First-principles data

Q: What does LDA give for Al3As2Sb (Imm2)?
A: The shear modulus (Hill average) is 38.69 GPa and the Young's modulus (Hill average) is 97.40 GPa.

Task: estimate the GGA-PBEsol result for ordered Ta0.5Nb0.5Sb (Imm2, no. 44) (remark: doubtful).
Answer: shear modulus (Hill average) 52.37 GPa, Young's modulus (Hill average) 140.0 GPa, Poisson's ratio (Hill average) 0.337, longitudinal speed of sound in a polycrystal 4.524 km/s, transverse speed of sound in a polycrystal 2.246 km/s and elastic Debye temperature 273.4 K

Q: What does GGA-PBE give for zinc-blende SiGe (F-43m)?
A: The shear modulus (Hill average) is 55.89 GPa, the Young's modulus (Hill average) is 133.9 GPa, the elastic constant C11 is 130.1 GPa and the elastic constant C44 is 67.55 GPa.

Task: estimate the MACE-MPA-0 (machine-learned potential) result for C15 HfZn2 (Fd-3m).
Answer: shear modulus (Hill average) 59.39 GPa, Young's modulus (Hill average) 150.2 GPa, elastic constant C11 191.0 GPa, elastic constant C12 63.66 GPa, elastic constant C44 56.70 GPa and Poisson's ratio (Hill average) 0.264

Task: estimate the PET-MAD-S 1.6+D3(BJ) (machine-learned potential) result for ordered CdSe0.5Te0.5 (P3m1, no. 156).
Answer: shear modulus (Hill average) 8.03 GPa, Young's modulus (Hill average) 22.69 GPa, elastic constant C11 57.78 GPa, elastic constant C12 36.60 GPa, elastic constant C13 32.19 GPa and elastic constant C33 72.15 GPa

Task: estimate the MACE-MPA-0 (machine-learned potential) result for ScLaSi2O7 (C2).
Answer: shear modulus (Hill average) 56.99 GPa, Young's modulus (Hill average) 149.6 GPa, Poisson's ratio (Hill average) 0.312, longitudinal speed of sound in a polycrystal 7.165 km/s, transverse speed of sound in a polycrystal 3.743 km/s and elastic Debye temperature 529.4 K

Q: What does PET-OMAD-S (machine-learned potential) give for platinum?
A: The shear modulus (Hill average) is 39.67 GPa, the Young's modulus (Hill average) is 113.3 GPa, the elastic constant C11 is 296.9 GPa, the elastic constant C12 is 246.9 GPa and the elastic constant C44 is 54.09 GPa.
Measurements on it find a shear modulus of 61 GPa (polycrystal, 291 K, pure, cast), a Young's modulus of 169 GPa (fcc, 293 K, dynamic), a C11 of 346.7 GPa (cubic, single crystal), a C12 of 250.7 GPa (fcc, 298 K) and a C44 of 76.5 GPa (single crystal, 300 K).

Task: estimate the SevenNet-0 (machine-learned potential) result for strontium silver manganese arsenide (SrAgMnAs2) (I-4m2, no. 119).
Answer: shear modulus (Hill average) 13.83 GPa, Young's modulus (Hill average) 38.30 GPa, elastic constant C11 85.89 GPa, elastic constant C12 40.63 GPa, elastic constant C13 45.30 GPa and elastic constant C33 67.77 GPa

Q: What does PET-OMAD-S (machine-learned potential) give for hafnium mononitride (P6_3mc, no. 186)?
A: The shear modulus (Hill average) is 71.06 GPa, the Young's modulus (Hill average) is 190.1 GPa, the energy relative to the P63/mmc structure is 377.9 meV/atom, the Poisson's ratio (Hill average) is 0.338, the longitudinal speed of sound in a polycrystal is 5.105 km/s and the transverse speed of sound in a polycrystal is 2.526 km/s.
As measured, HfN (Fm-3m) has a shear modulus of 141 GPa (isotropic average) and a Young's modulus of 420 GPa (ceramic, 298 K, 5% porosity). As measured, HfN (cubic, Fm-3m) has a Poisson's ratio of 0.25.

Q: What does MACE-MPA-0 (machine-learned potential) give for magnesium aluminum hafnium oxide (MgAl2HfO6) (P-3m1, no. 164)?
A: The shear modulus (Hill average) is 62.04 GPa, the Young's modulus (Hill average) is 166.0 GPa, the elastic constant C11 is 254.6 GPa, the elastic constant C12 is 110.8 GPa, the elastic constant C13 is 155.7 GPa and the elastic constant C33 is 186.7 GPa.

Task: estimate the SevenNet-l3i5 (machine-learned potential) result for Ba2 Fe4 S3 Se3 (Amm2, no. 38).
Answer: shear modulus (Hill average) 13.34 GPa, Young's modulus (Hill average) 36.41 GPa, Poisson's ratio (Hill average) 0.365, longitudinal speed of sound in a polycrystal 3.423 km/s, transverse speed of sound in a polycrystal 1.580 km/s and elastic Debye temperature 190.5 K

Q: What does SevenNet-0 (machine-learned potential) give for zirconium tungsten carbide (ZrWC2) (P-6m2, no. 187)?
A: The shear modulus (Hill average) is 94.93 GPa, the Young's modulus (Hill average) is 253.8 GPa, the elastic constant C11 is 343.9 GPa, the elastic constant C12 is 168.4 GPa, the elastic constant C13 is 196.6 GPa and the elastic constant C33 is 607.4 GPa.

Task: estimate the MACE-MPA-0 (machine-learned potential) result for C1 Hf4 P3 (Pmmm, no. 47).
Answer: shear modulus (Hill average) 92.55 GPa and Young's modulus (Hill average) 230.2 GPa

Q: What does MACE-MPA-0 (machine-learned potential) give for indium gallium aluminum selenide (InGaAl2Se6) (Cm, no. 8)?
A: The shear modulus (Hill average) is 15.15 GPa, the Young's modulus (Hill average) is 37.15 GPa, the Poisson's ratio (Hill average) is 0.226, the longitudinal speed of sound in a polycrystal is 3.253 km/s, the transverse speed of sound in a polycrystal is 1.936 km/s and the elastic Debye temperature is 207.1 K.

Task: estimate the PET-MAD-S 1.6 (machine-learned potential) result for hafnium niobium nitride (HfNb3N4) (Pmm2, no. 25).
Answer: shear modulus (Hill average) 181.4 GPa and Young's modulus (Hill average) 432.5 GPa

Q: What does PET-OMat-S (machine-learned potential) give for ruthenium cobalt palladium silicide (RuCoPdSi6) (Imm2, no. 44)?
A: The shear modulus (Hill average) is 56.06 GPa and the Young's modulus (Hill average) is 148.9 GPa.